Compound; Symmetry; Method; Energy of mixing from CaO3 and MgO3 in the Aea2 structure [meV/atom]
monoclinic MgCaO6; C2, no. 5; DFT (PBEsol); -13.08